Calculated properties

With r2SCAN+U, we obtain for monoclinic CuCdZnF6 [C2/c, no. 15] a volume of 13 Å3/atom.

With r2SCAN+U, we obtain for monoclinic Cu5Co19O32 [Cm, no. 8] a volume of 9 Å3/atom.